r2SCAN run on Ga3Zn6La2 in P-62m, hexagonal finished: imaginary part of the interband dielectric function at 0.5 eV = 79, imaginary part of the interband dielectric function at 0.75 eV = 42, imaginary part of the interband dielectric function at 1 eV = 30, imaginary part of the interband dielectric function at 1.25 eV = 21, imaginary part of the interband dielectric function at 1.5 eV = 27, imaginary part of the interband dielectric function at 2 eV = 25
r2SCAN run on GaPdZr in P-6m2, hexagonal finished: imaginary part of the interband dielectric function at 3 eV = 15, imaginary part of the interband dielectric function at 5 eV = 12
r2SCAN run on La2NiCu3Sn4 in P-4m2 finished: imaginary part of the interband dielectric function at 0.5 eV = 67, imaginary part of the interband dielectric function at 0.75 eV = 27, imaginary part of the interband dielectric function at 1 eV = 23, imaginary part of the interband dielectric function at 1.25 eV = 21, imaginary part of the interband dielectric function at 1.5 eV = 20, imaginary part of the interband dielectric function at 2 eV = 17
r2SCAN run on AuPt4Ba2As3 in P-4m2, tetragonal finished: imaginary part of the interband dielectric function at 3 eV = 9.1, imaginary part of the interband dielectric function at 5 eV = 7.7
r2SCAN run on Ru2CrV5 in I4/mmm, tetragonal finished: imaginary part of the interband dielectric function at 3 eV = 33, imaginary part of the interband dielectric function at 5 eV = 11
r2SCAN run on Al2CuY in R-3m, rhombohedral finished: imaginary part of the interband dielectric function at 3 eV = 16, imaginary part of the interband dielectric function at 5 eV = 7.9
r2SCAN run on AlGa2Pt4Mg in R-3m, rhombohedral finished: imaginary part of the interband dielectric function at 3 eV = 9.1, imaginary part of the interband dielectric function at 5 eV = 5.8
r2SCAN run on ZnPdHo in P-62m, hexagonal finished: imaginary part of the interband dielectric function at 0.5 eV = 113, imaginary part of the interband dielectric function at 0.75 eV = 72, imaginary part of the interband dielectric function at 1 eV = 35, imaginary part of the interband dielectric function at 1.25 eV = 27, imaginary part of the interband dielectric function at 1.5 eV = 18, imaginary part of the interband dielectric function at 2 eV = 11